Computed values

gas-phase reaction Ru(C6H6) + Si(OH)(NH2)3 → RuH(OSi(NH2)3)(C6H6), second reactant: a molecular model of a silanol on nitride; surface modeled: silicon nitride by ωB97X-V => Hirshfeld partial charge on the Ru atom of the first reactant 0.20 e
hexagonal ZrRhSn [No. 190], crystal structure from r2SCAN by LAK + Boltzmann transport with a constant mean free path (remark: the same calculation in r2SCAN missed its lab check; so anisotropic that a polycrystal's value can lie far from the mean) => ordinary R_H (B ∥ a, B → 0, 295 K) -8.63 ×10⁻¹⁰ m³/C, normal Hall coefficient at 295 K in a weak magnetic field parallel to c (negative for n-type conduction) -20.7 ×10⁻¹⁰ m³/C, directional mean of the ordinary Hall coefficient for ω_cτ ≪ 1 at 295 K (R_H < 0 for electrons) -12.7 ×10⁻¹⁰ m³/C